formula; symmetry; theory; energy of formation [eV/atom]
Ti2SiGeN4O2; P1; PBEsol; -1.5